Relaxed structures from a DFT study of interstitial F at the perfect screw dislocation in Ge (Fd-3m)

They can include metastable forms and reference structures, such as a clean host or a free molecule. Learned potentials proposed many of the starting structures, and made any amorphous part.

The defect in the dipole's cell (FGe576, charge +1), relaxed in r2SCAN:
577
Lattice="21.2816 -19.7002 2.0054 20.7081 19.7002 -2.014 0 0 16.0607" pbc="T T T"
Ge 30.167 10.255 -0.996
Ge 27.833 9.483 -0.764
Ge 13.866 6.902 -0.66
Ge 13.87 9.36 -0.727
Ge 25.515 6.194 -0.552
Ge 16.187 10.202 -0.586
Ge 23.172 10.286 -0.563
Ge 16.188 12.662 -0.555
Ge 25.485 13.592 -0.604
Ge 18.551 6.137 -0.487
Ge 20.865 6.982 -0.474
Ge 20.855 9.442 -0.522
Ge 23.165 12.748 -0.515
Ge 18.502 13.504 -0.476
Ge 18.584 3.679 -0.34
Ge 18.48 15.962 -0.344
Ge 20.784 16.82 -0.319
Ge 20.723 19.275 -0.065
Ge 14.19 -0.475 0.049
Ge 16.447 0.379 -0.032
Ge 40.82 0.401 -0.008
Ge 34.04 2.596 -0.01
Ge 5.84 0.473 0.081
Ge 30.086 0.542 0.306
Ge 36.207 3.647 0.343
Ge 25.751 -3.665 0.41
Ge 14.115 -2.938 0.374
Ge 5.717 2.921 0.369
Ge 28.072 -2.822 0.554
Ge 8.049 3.67 0.626
Ge 11.825 -6.294 0.749
Ge 11.836 -3.874 0.669
Ge 8.047 6.15 0.729
Ge 30.459 -6.972 0.867
Ge 31.328 6.97 0.88
Ge 10.359 9.419 1.007
Ge 31.357 9.436 0.958
Ge 9.471 -6.983 1.089
Ge 10.361 6.952 1.089
Ge 32.774 -6.17 1.223
Ge 28.977 6.284 1.235
Ge 12.695 10.192 1.232
Ge 32.766 -3.689 1.323
Ge 28.98 3.866 1.317
Ge 26.671 10.293 1.293
Ge 7.064 -2.773 1.438
Ge 12.753 2.798 1.403
Ge 15.05 6.106 1.397
Ge 17.361 9.399 1.439
Ge 24.346 9.472 1.427
Ge 26.672 12.761 1.35
Ge 15.01 13.483 1.435
Ge 22.037 6.166 1.541
Ge 17.369 6.94 1.492
Ge 24.351 7.013 1.465
Ge 19.678 10.242 1.484
Ge 19.669 12.7 1.525
Ge 21.982 13.545 1.517
Ge 4.75 -3.64 1.561
Ge 35.098 -2.938 1.574
F 32.94 2.808 1.63
Ge 26.7 2.912 1.597
Ge 15.071 3.644 1.55
Ge 10.755 -0.567 1.672
Ge 19.757 2.854 1.703
Ge 22.061 3.707 1.682
Ge 21.952 16.002 1.658
Ge 34.988 -0.481 1.856
Ge 26.634 0.449 1.913
Ge 17.54 -0.455 2.037
Ge 24.373 -0.401 1.996
Ge 2.295 0.438 1.982
Ge 12.972 0.37 1.964
Ge 19.84 0.401 1.984
Ge 37.312 0.361 1.966
Ge 6.976 -0.339 2.111
Ge 20.047 -16.844 2.266
Ge 22.351 -15.985 2.292
Ge 22.235 -3.7 2.303
Ge 17.594 -2.912 2.278
Ge 24.541 -2.847 2.348
Ge 22.323 -13.526 2.429
Ge 19.955 -7 2.438
Ge 22.27 -6.157 2.448
Ge 15.286 -3.756 2.383
Ge 37.261 2.803 2.356
Ge 4.548 3.741 2.383
Ge 17.667 -12.76 2.474
Ge 24.638 -12.685 2.507
Ge 17.651 -10.299 2.526
Ge 24.634 -10.225 2.542
Ge 19.969 -9.459 2.482
Ge 15.301 -6.213 2.523
Ge 15.342 -13.592 2.558
Ge 26.954 -6.923 2.619
Ge 10.625 -2.891 2.614
Ge 12.984 -9.496 2.736
Ge 26.951 -9.381 2.683
Ge 12.987 -7.044 2.743
Ge 29.305 -3.654 2.693
Ge 29.292 -6.128 2.812
Ge 9.202 3.007 2.76
Ge 32.519 6.238 2.861
Ge 9.105 0.598 3.044
Ge 30.093 0.599 2.957
Ge 30.168 10.271 3.026
Ge 33.979 -7.054 3.229
Ge 8.296 -6.126 3.166
Ge 32.302 3.838 3.195
Ge 11.549 6.113 3.168
Ge 8.315 -3.652 3.283
Ge 30.017 3.005 3.339
Ge 11.554 3.643 3.313
Ge 27.828 7.029 3.307
Ge 13.863 9.397 3.294
Ge 27.837 9.488 3.283
Ge 31.614 -2.89 3.355
Ge 13.872 6.931 3.361
Ge 16.188 10.213 3.428
Ge 23.169 10.277 3.45
Ge 25.482 13.579 3.397
Ge 18.545 6.127 3.524
Ge 25.511 6.2 3.473
Ge 20.86 6.974 3.536
Ge 20.853 9.433 3.489
Ge 16.18 12.672 3.456
Ge 23.165 12.737 3.496
Ge 18.496 13.513 3.539
Ge 36.282 -3.757 3.575
Ge 3.546 -2.838 3.629
Ge 16.262 2.816 3.617
Ge 25.531 3.742 3.601
Ge 38.591 -2.917 3.684
Ge 23.228 2.89 3.712
Ge 18.574 3.668 3.67
Ge 18.473 15.972 3.674
Ge 20.779 16.824 3.7
Ge 38.541 -0.46 3.924
Ge 27.959 -0.346 3.872
Ge 3.382 -0.394 3.979
Ge 21.003 -0.423 4.023
Ge 16.309 0.37 3.989
Ge 23.286 0.436 3.993
Ge 33.943 0.371 3.992
Ge 40.841 0.4 3.978
Ge 20.699 19.278 3.978
Ge 13.99 -0.49 4.099
Ge 5.64 0.459 4.062
Ge 23.527 -16.809 4.27
Ge 18.865 -16.026 4.311
Ge 18.763 -3.732 4.303
Ge 21.069 -2.878 4.279
Ge 31.738 -0.571 4.321
Ge 21.153 -12.721 4.448
Ge 18.79 -6.189 4.44
Ge 25.738 -3.643 4.423
Ge 14.112 -2.939 4.388
Ge 5.716 2.922 4.385
Ge 36.073 3.66 4.428
Ge 18.835 -13.567 4.461
Ge 25.809 -13.503 4.517
Ge 21.141 -10.26 4.492
Ge 23.461 -9.418 4.534
Ge 16.475 -7.027 4.518
Ge 23.451 -6.956 4.482
Ge 28.054 -2.781 4.542
Ge 14.178 -12.781 4.635
Ge 16.482 -9.486 4.553
Ge 25.772 -6.111 4.579
Ge 11.779 -3.686 4.645
Ge 28.13 -12.688 4.692
Ge 14.165 -10.323 4.694
Ge 28.129 -10.23 4.707
Ge 33.782 2.773 4.716
Ge 7.994 3.859 4.681
Ge 11.78 -6.165 4.75
Ge 8.002 6.279 4.76
Ge 30.465 -6.987 4.889
Ge 31.322 7.009 4.949
Ge 30.458 -9.448 4.962
Ge 10.364 9.427 5.023
Ge 31.341 9.465 4.991
Ge 9.464 -6.963 5.113
Ge 10.357 6.966 5.097
Ge 32.819 -6.297 5.222
Ge 32.828 -3.876 5.298
Ge 29.011 6.175 5.277
Ge 12.693 10.209 5.277
Ge 26.652 10.32 5.31
Ge 7.075 -2.816 5.418
Ge 12.765 2.759 5.45
Ge 28.941 3.701 5.446
Ge 15.049 6.089 5.409
Ge 17.363 9.393 5.448
Ge 24.339 9.473 5.445
Ge 26.655 12.775 5.371
Ge 17.37 6.932 5.506
Ge 24.34 7.013 5.484
Ge 19.681 10.239 5.496
Ge 19.675 12.699 5.534
Ge 15.015 13.481 5.459
Ge 21.991 13.547 5.527
Ge 4.757 -3.662 5.561
Ge 35.108 -2.939 5.583
Ge 26.64 2.916 5.648
Ge 15.081 3.622 5.569
Ge 22.027 6.17 5.557
Ge 9.075 0.55 5.685
Ge 19.75 2.857 5.715
Ge 22.054 3.713 5.695
Ge 21.965 16.007 5.666
Ge 35.188 -0.473 5.898
Ge 26.821 0.468 5.903
Ge 17.535 -0.457 6.002
Ge 6.859 -0.388 5.974
Ge 24.504 -0.395 6.008
Ge 2.292 0.435 6.048
Ge 19.818 0.402 5.972
Ge 37.447 0.375 5.991
Ge 12.855 0.325 6.128
Ge 20.052 -16.847 6.275
Ge 22.357 -15.994 6.3
Ge 22.242 -3.692 6.323
Ge 17.587 -2.911 6.284
Ge 22.329 -13.534 6.443
Ge 15.282 -3.759 6.402
Ge 24.554 -2.84 6.376
Ge 37.289 2.818 6.351
Ge 4.545 3.74 6.394
Ge 17.664 -12.751 6.495
Ge 24.644 -12.692 6.521
Ge 17.652 -10.292 6.546
Ge 19.971 -9.453 6.501
Ge 19.959 -6.994 6.458
Ge 15.301 -6.216 6.531
Ge 22.275 -6.151 6.466
Ge 15.343 -13.583 6.609
Ge 24.633 -10.233 6.556
Ge 26.948 -6.953 6.626
Ge 9.205 2.873 6.625
Ge 12.977 -9.49 6.726
Ge 26.959 -9.419 6.691
Ge 12.978 -7.03 6.708
Ge 29.267 -3.664 6.677
Ge 29.272 -6.135 6.819
Ge 10.627 -3.02 6.778
Ge 32.481 3.661 6.786
Ge 32.52 6.136 6.861
Ge 31.717 -0.614 6.955
Ge 10.726 -0.611 7.061
Ge 30.158 10.277 7.053
Ge 8.275 -6.123 7.193
Ge 31.62 -3.028 7.223
Ge 11.529 6.107 7.174
Ge 33.975 -7.034 7.293
Ge 8.276 -3.654 7.331
Ge 11.514 3.634 7.296
Ge 27.815 7.047 7.282
Ge 13.871 9.358 7.3
Ge 27.827 9.496 7.274
Ge 30.172 2.878 7.414
Ge 13.867 6.901 7.368
Ge 16.19 10.196 7.438
Ge 25.485 13.592 7.427
Ge 18.551 6.138 7.543
Ge 25.507 6.199 7.485
Ge 20.855 9.442 7.509
Ge 23.172 10.287 7.468
Ge 16.193 12.654 7.464
Ge 23.165 12.748 7.516
Ge 36.281 -3.762 7.584
Ge 3.57 -2.842 7.632
Ge 16.281 2.825 7.645
Ge 25.498 3.743 7.647
Ge 20.865 6.982 7.557
Ge 18.504 13.502 7.55
Ge 38.585 -2.915 7.708
Ge 23.202 2.89 7.732
Ge 18.586 3.68 7.691
Ge 18.485 15.96 7.679
Ge 20.789 16.818 7.707
Ge 33.853 0.324 7.858
Ge 38.538 -0.461 7.987
Ge 3.526 -0.393 7.998
Ge 20.976 -0.424 8.013
Ge 27.843 -0.392 8.035
Ge 16.449 0.38 7.999
Ge 23.276 0.433 7.962
Ge 40.819 0.402 8.021
Ge 20.731 19.273 7.958
Ge 14.191 -0.473 8.08
Ge 5.843 0.472 8.109
Ge 23.519 -16.807 8.294
Ge 18.882 -16.02 8.32
Ge 18.754 -3.727 8.315
Ge 21.059 -2.877 8.291
Ge 30.058 0.546 8.327
Ge 25.746 -3.667 8.442
Ge 14.116 -2.937 8.404
Ge 5.721 2.92 8.396
Ge 36.077 3.628 8.419
Ge 18.845 -13.563 8.472
Ge 25.811 -13.502 8.541
Ge 21.158 -12.719 8.459
Ge 21.144 -10.262 8.506
Ge 23.461 -9.421 8.548
Ge 16.466 -7.027 8.536
Ge 23.45 -6.962 8.498
Ge 18.781 -6.186 8.454
Ge 16.474 -9.486 8.57
Ge 25.77 -6.128 8.592
Ge 28.064 -2.821 8.586
Ge 33.766 2.751 8.58
Ge 14.147 -12.765 8.655
Ge 14.145 -10.298 8.712
Ge 11.837 -3.872 8.7
Ge 8.052 3.67 8.654
Ge 28.124 -12.667 8.759
Ge 28.125 -10.213 8.752
Ge 11.825 -6.291 8.781
Ge 8.047 6.148 8.759
Ge 30.46 -6.975 8.897
Ge 31.339 6.984 8.936
Ge 30.462 -9.442 8.978
Ge 10.359 9.416 9.036
Ge 31.354 9.445 8.997
Ge 9.467 -6.967 9.127
Ge 10.361 6.949 9.118
Ge 32.776 -6.177 9.251
Ge 28.988 6.284 9.266
Ge 12.696 10.187 9.261
Ge 26.668 10.299 9.331
Ge 32.777 -3.699 9.351
Ge 12.753 2.798 9.434
Ge 28.973 3.864 9.361
Ge 15.05 6.106 9.427
Ge 26.67 12.766 9.385
Ge 7.064 -2.774 9.468
Ge 17.369 6.941 9.523
Ge 24.348 7.016 9.502
Ge 17.361 9.4 9.469
Ge 24.343 9.476 9.462
Ge 19.677 10.242 9.515
Ge 15.02 13.457 9.457
Ge 21.981 13.545 9.548
Ge 4.75 -3.64 9.591
Ge 35.111 -2.951 9.598
Ge 26.696 2.919 9.638
Ge 15.071 3.645 9.581
Ge 22.035 6.168 9.576
Ge 19.669 12.7 9.555
Ge 10.756 -0.566 9.702
Ge 19.752 2.856 9.74
Ge 22.054 3.708 9.724
Ge 21.952 16.002 9.688
Ge 34.997 -0.502 9.876
Ge 24.37 -0.401 10.03
Ge 2.301 0.438 10.008
Ge 12.972 0.371 9.994
Ge 19.84 0.402 10.017
Ge 37.313 0.368 9.998
Ge 26.627 0.454 9.951
Ge 17.54 -0.454 10.068
Ge 6.976 -0.339 10.141
Ge 20.051 -16.843 10.293
Ge 22.354 -15.984 10.319
Ge 22.233 -3.701 10.334
Ge 17.594 -2.911 10.309
Ge 15.287 -3.754 10.414
Ge 24.539 -2.847 10.379
Ge 37.273 2.817 10.362
Ge 4.554 3.74 10.409
Ge 22.325 -13.527 10.459
Ge 17.661 -12.763 10.504
Ge 24.639 -12.686 10.537
Ge 19.967 -9.46 10.513
Ge 19.954 -7.001 10.469
Ge 22.268 -6.158 10.479
Ge 15.34 -13.605 10.601
Ge 17.649 -10.302 10.558
Ge 24.634 -10.226 10.572
Ge 26.953 -6.925 10.649
Ge 15.301 -6.211 10.554
Ge 10.625 -2.89 10.646
Ge 26.951 -9.383 10.713
Ge 29.305 -3.66 10.719
Ge 32.539 3.643 10.678
Ge 12.983 -9.491 10.772
Ge 12.988 -7.041 10.775
Ge 29.291 -6.133 10.84
Ge 9.201 3.007 10.79
Ge 32.547 6.113 10.849
Ge 30.091 0.592 10.962
Ge 9.104 0.598 11.075
Ge 30.169 10.274 11.061
Ge 8.293 -6.119 11.204
Ge 11.549 6.113 11.198
Ge 33.981 -7.061 11.256
Ge 8.313 -3.646 11.318
Ge 30.196 2.998 11.269
Ge 11.553 3.642 11.344
Ge 27.838 7.024 11.336
Ge 13.863 9.397 11.325
Ge 27.84 9.485 11.315
Ge 31.618 -2.907 11.377
Ge 13.872 6.931 11.393
Ge 25.48 13.581 11.431
Ge 25.518 6.201 11.505
Ge 20.85 9.435 11.522
Ge 16.188 10.211 11.461
Ge 23.167 10.28 11.483
Ge 16.181 12.669 11.49
Ge 23.162 12.739 11.529
Ge 36.302 -3.793 11.582
Ge 16.259 2.817 11.65
Ge 25.538 3.743 11.64
Ge 18.543 6.129 11.557
Ge 20.857 6.976 11.569
Ge 18.496 13.511 11.57
Ge 38.6 -2.924 11.708
Ge 3.546 -2.838 11.659
Ge 23.233 2.891 11.749
Ge 18.569 3.67 11.705
Ge 18.474 15.97 11.704
Ge 20.779 16.823 11.732
Ge 38.561 -0.465 11.937
Ge 27.965 -0.348 11.899
Ge 3.383 -0.394 12.009
Ge 33.972 0.344 12.007
Ge 16.308 0.371 12.02
Ge 23.287 0.437 12.028
Ge 40.857 0.397 12.002
Ge 20.702 19.277 12.008
Ge 13.989 -0.49 12.13
Ge 21.004 -0.423 12.056
Ge 5.64 0.459 12.092
Ge 23.536 -16.809 12.293
Ge 18.876 -16.027 12.334
Ge 18.763 -3.732 12.334
Ge 21.069 -2.878 12.31
Ge 31.751 -0.583 12.308
Ge 14.112 -2.938 12.419
Ge 5.715 2.921 12.416
Ge 36.088 3.647 12.432
Ge 18.84 -13.567 12.486
Ge 25.81 -13.504 12.546
Ge 21.155 -12.72 12.477
Ge 21.143 -10.259 12.522
Ge 16.475 -7.028 12.549
Ge 23.452 -6.956 12.512
Ge 18.79 -6.189 12.47
Ge 25.74 -3.645 12.452
Ge 33.775 2.78 12.545
Ge 16.481 -9.487 12.582
Ge 23.462 -9.418 12.564
Ge 25.772 -6.112 12.609
Ge 28.057 -2.784 12.568
Ge 14.166 -12.784 12.655
Ge 28.13 -12.689 12.722
Ge 14.165 -10.328 12.725
Ge 28.128 -10.233 12.736
Ge 11.779 -3.685 12.676
Ge 7.993 3.859 12.712
Ge 11.779 -6.164 12.782
Ge 8.001 6.279 12.791
Ge 30.464 -6.994 12.917
Ge 31.352 6.958 12.927
Ge 30.457 -9.453 12.991
Ge 31.355 9.425 13
Ge 9.464 -6.96 13.148
Ge 10.356 6.966 13.128
Ge 10.363 9.427 13.054
Ge 32.819 -6.309 13.25
Ge 32.828 -3.892 13.322
Ge 29.04 6.153 13.291
Ge 12.692 10.208 13.309
Ge 26.654 10.318 13.339
Ge 29.047 3.674 13.408
Ge 15.048 6.089 13.441
Ge 26.655 12.774 13.402
Ge 7.073 -2.814 13.452
Ge 12.762 2.759 13.482
Ge 17.367 6.935 13.54
Ge 24.342 7.013 13.513
Ge 17.361 9.397 13.484
Ge 24.34 9.473 13.476
Ge 19.679 10.24 13.529
Ge 15.014 13.477 13.496
Ge 4.755 -3.659 13.594
Ge 35.131 -3.009 13.584
Ge 15.077 3.622 13.601
Ge 22.029 6.171 13.587
Ge 19.673 12.701 13.567
Ge 21.988 13.549 13.56
Ge 9.073 0.551 13.717
Ge 19.75 2.857 13.747
Ge 26.712 2.917 13.652
Ge 22.055 3.713 13.727
Ge 21.962 16.009 13.7
Ge 35.247 -0.569 13.852
Ge 26.836 0.468 13.931
Ge 17.534 -0.457 14.033
Ge 6.858 -0.386 14.007
Ge 24.515 -0.392 14.039
Ge 19.817 0.402 14.003
Ge 37.473 0.356 14.005
Ge 2.293 0.435 14.08
Ge 12.854 0.325 14.158
Ge 20.078 -16.849 14.286
Ge 22.375 -15.993 14.322
Ge 17.587 -2.911 14.315
Ge 37.348 2.809 14.325
Ge 15.282 -3.76 14.432
Ge 22.247 -3.69 14.353
Ge 24.559 -2.838 14.405
Ge 4.544 3.74 14.426
Ge 22.332 -13.534 14.471
Ge 17.666 -12.753 14.52
Ge 19.972 -9.452 14.53
Ge 19.961 -6.994 14.488
Ge 22.277 -6.149 14.496
Ge 15.349 -13.594 14.618
Ge 24.646 -12.691 14.552
Ge 17.654 -10.293 14.574
Ge 24.634 -10.233 14.586
Ge 15.3 -6.217 14.56
Ge 32.47 3.655 14.633
Ge 26.959 -9.419 14.721
Ge 12.978 -7.032 14.737
Ge 26.948 -6.954 14.656
Ge 29.268 -3.669 14.702
Ge 9.203 2.874 14.658
Ge 12.978 -9.492 14.751
Ge 29.272 -6.139 14.847
Ge 10.626 -3.02 14.809
Ge 31.711 -0.626 14.94
Ge 32.538 6.123 14.866
Ge 10.725 -0.611 15.092
Ge 8.275 -6.123 15.225
Ge 31.62 -3.034 15.244
Ge 11.528 6.108 15.206
Ge 33.973 -7.035 15.326
Ge 11.512 3.635 15.328
Ge 27.826 7.032 15.293
Ge 8.275 -3.654 15.364
Ge 30.201 2.862 15.442
Ge 36.28 -3.766 15.624
Ge 38.585 -2.921 15.74
Ge 3.567 -2.84 15.665
Ge 16.279 2.825 15.675
Ge 25.53 3.737 15.65
Ge 33.923 0.168 15.776
Ge 23.224 2.89 15.751
Ge 38.542 -0.467 16.015
Ge 3.523 -0.392 16.033
Ge 20.979 -0.424 16.042
Ge 23.28 0.433 15.989
Ge 27.864 -0.392 16.062
Ge 23.519 -16.807 16.326
Ge 18.926 -16.019 16.327
Ge 18.755 -3.726 16.345
Ge 21.062 -2.877 16.32
Ge 18.849 -13.563 16.496
Ge 21.161 -12.718 16.488
Ge 21.146 -10.26 16.535
Ge 23.452 -6.961 16.528
Ge 18.782 -6.186 16.484
Ge 25.811 -13.502 16.572
Ge 16.477 -9.487 16.597
Ge 23.463 -9.419 16.578
Ge 16.466 -7.027 16.565
Ge 25.772 -6.127 16.622
Ge 14.158 -12.767 16.664
Ge 14.148 -10.299 16.736
Ge 28.124 -12.666 16.79
Ge 28.125 -10.212 16.783
Ge 30.462 -9.44 17.009
